Calculated properties

| compound | space group | method | remark | highest-frequency Γ mode without LO–TO splitting [cm^-1] |
|---|---|---|---|---|
| Li2HgBr4 | P-42m | r²SCAN | without LO-TO splitting | 332 |